Computed values

* hexagonal Zr4InN3 (space group No. 194), neutral In_i, 48-atom cell, from the pure elements: DFT-LDA (remark: doubtful: it includes the strain energy of another functional's geometry) defect formation energy 3.15 eV